First-principles data

CsRbBr2 (cesium rubidium bromide) (No. 187) was studied in r2SCAN+D3(BJ), where its calculated energy band gap equals 4.55 eV.
Within HSE06, MgCd2ZnSe4 (magnesium cadmium zinc selenide) (No. 160) is found to have a calculated energy band gap of 1.86 eV.
Within HSE06, Nb3Ru6MnFe2 (Immm) is found to have a calculated energy band gap of 0.00 eV.
Within LDA, CsScCdCl6 (P312) is found to have a calculated energy band gap of 3.58 eV.